DFT results

Q: What does r²SCAN give for Au3In2Ge [Cmc21]?
A: The CIE L* is 92, the colour parameter a* is 0.00, the CIE b* is 0.00 and the C* value in CIELAB color space is 0.00.

Task: estimate the r²SCAN result for CaLa8Co2 [C2/m].
Answer: CIE L* 82, colour parameter a* -1, CIE b* 3 and C* value in CIELAB color space 3

Task: estimate the r²SCAN result for Mg5Pd6Zn [Immm].
Answer: CIE L* 82, colour parameter a* 2, CIE b* 9 and C* value in CIELAB color space 9

Task: estimate the r²SCAN result for Y3MgPd3 [Cmcm].
Answer: CIE L* 81, colour parameter a* -4, CIE b* 20 and C* value in CIELAB color space 21

Task: estimate the r²SCAN result for Mg2Rh3Sn [P-3m1].
Answer: CIE L* 78, colour parameter a* 0.00, CIE b* 1 and C* value in CIELAB color space 1

Q: What does r²SCAN give for Sr2Pt3AgZn4 [P-4m2]?
A: The CIE L* is 83, the colour parameter a* is -1, the CIE b* is 10 and the C* value in CIELAB color space is 10.

Q: What does r²SCAN give for ScZrAl4 [F-43m]?
A: The CIE L* is 83, the colour parameter a* is 0.00, the CIE b* is 4 and the C* value in CIELAB color space is 4.

Task: estimate the r²SCAN result for ScTiNi2H6 [Amm2].
Answer: CIE L* 71, colour parameter a* -2, CIE b* -2 and C* value in CIELAB color space 3

Task: estimate the r²SCAN result for Ti2AlN [R-3m].
Answer: CIE L* 77, colour parameter a* -1, CIE b* -2 and C* value in CIELAB color space 2

Q: What does r²SCAN give for Sc3Pd2Ga [P4/mmm]?
A: The CIE L* is 74, the colour parameter a* is 0.00, the CIE b* is 12 and the C* value in CIELAB color space is 12.

Q: What does r²SCAN give for LaAl12 [I4/mmm]?
A: The CIE L* is 93, the colour parameter a* is 0.00, the CIE b* is 1 and the C* value in CIELAB color space is 1.

Q: What does r²SCAN give for FePdAu [I4mm]?
A: The CIE L* is 81, the colour parameter a* is -1, the CIE b* is 3 and the C* value in CIELAB color space is 3.

Q: What does r²SCAN give for CrCuAu6 [P4/mmm]?
A: The CIE L* is 81, the colour parameter a* is 7, the CIE b* is 7 and the C* value in CIELAB color space is 10.

Task: estimate the r²SCAN result for Th3AgC [Cmcm].
Answer: CIE L* 82, colour parameter a* 2, CIE b* 3 and C* value in CIELAB color space 4

Q: What does r²SCAN give for IrPd2Pt9 [P4/mmm]?
A: The CIE L* is 90, the colour parameter a* is 0.00, the CIE b* is 3 and the C* value in CIELAB color space is 3.

Task: estimate the r2SCAN+rVV10 result for CaLa2Bi9 [P4/mmm].
Answer: CIE L* 86, colour parameter a* 2, CIE b* 3 and C* value in CIELAB color space 4